DFT results

| Compound | Case | Functional | Remark | Isotropic hyperfine parameter a for In-115 [MHz] | Principal value of A(¹¹⁵In) with the smallest magnitude [MHz] | A_mid(¹¹⁵In) (hyperfine principal value of intermediate magnitude) [MHz] | Largest-magnitude principal value of the ¹¹⁵In hyperfine tensor [MHz] |
|---|---|---|---|---|---|---|---|
| reduced-density amorphous InGaZnO4 (ρ = 5.24 g cm⁻³) | In atom (neighbours O at 2.09, 2.10, 2.15, 2.18 and 2.22 Å; nearest metal Zn at 3.21 Å; 3.49 Å from the defect) at an O vacancy with one H 4.1 Å away (charge 0; as H on metal; the missing O was bonded to 2 In and 1 Zn; the metals nearest to the vacant site are In at 1.8 Å, In at 1.9 Å, Zn at 2.2 Å, Zn at 2.5 Å and In at 3.5 Å) | HSE06 on r2SCAN geometries | not checked against measurements; a learned potential made the glass; this method's Ga and In couplings were 30 to 70% too small in two measured radicals; the isotropic part lacks core polarization; this form is never the stable one in HSE06 | 53.3 | 52.4 | 53.0 | 54.6 |